Computed values

Within r²SCAN+rVV10, gadolinium-doped Hf$_{0.5}$Zr$_{0.5}$O$_{2}$ in the polar Pca2_1 phase, Gd on 6.25% of cation sites with compensating V_O on 1.56% of O sites ((001)-oriented film at -2% biaxial strain, single Hf$_{15}$Zr$_{15}$Gd$_{2}$O$_{63}$ special quasirandom structure) is found to have an effective coordination of O atoms of 3.4 and a mean bond distance of O to its bonded neighbours of 2.125 Å.
monoclinic (P21/c) Hf0.5Zr0.5O2 with Ba on 3.12% of the cation sites and compensating vacancies on 1.56% of the O sites (clamped to the polar phase's (111) plane at -1% biaxial strain, in its own lowest orientation, one quasi-random Zr16Hf15BaO63 cell) was studied in r²SCAN+rVV10 (remark: the monoclinic phase is strongly distorted), where its effective coordination of O atoms equals 3.1 and its mean bond distance of O to its bonded neighbours equals 2.122 Å.
Within r²SCAN+rVV10, monoclinic HfO$_{2}$, space group P21/c, with Y on 6.25% and Nb on 6.25% of cation sites (lattice-matched to the polar phase's (001) plane under +2% biaxial strain, own minimum-energy orientation, cation disorder from a single Hf$_{28}$Y$_{2}$Nb$_{2}$O$_{64}$ SQS) is found to have an effective coordination of O atoms of 3.4 and a mean bond distance of O to its bonded neighbours of 2.125 Å.
Within r²SCAN+rVV10, tetragonal P42/nmc Hf$_{0.5}$Zr$_{0.5}$O$_{2}$ with Ce substituting 12.5% of the cations (lattice-matched to the polar phase's (111) plane under 0% biaxial strain, own minimum-energy orientation, cation disorder from a single Hf$_{14}$Zr$_{14}$Ce$_{4}$O$_{64}$ SQS) (remark: the tetragonal cell is distorted, and is tetragonal only on average) is found to have an effective coordination of O atoms of 3.3 and a mean bond distance of O to its bonded neighbours of 2.161 Å.